[HSE06 on r²SCAN+rVV10 geometries] vdW bilayer of In₂S₃ with α-In₂Se₃-type layers stacked AbBcA BaCcB and their four-coordinate sides pointing away from each other, P⊥ = 4 GPa, sites bottom → top, anions uppercase (remark: not checked against measurements; a layer's own planes slip at some shifts, so it may keep its form only by symmetry): site-averaged interlayer electrostatic potential difference φ_upper − φ_lower = -9.1 mV
[HSE06 on r²SCAN+rVV10 geometries] a parallel bilayer of WSi2N4 in AbBcBbA BcCaCcB stacking, under a vertical pressure of 4 GPa, sites lettered from the bottom, anions in capitals (remark: not checked against measurements): site-averaged interlayer electrostatic potential difference φ_upper − φ_lower = 233.1 mV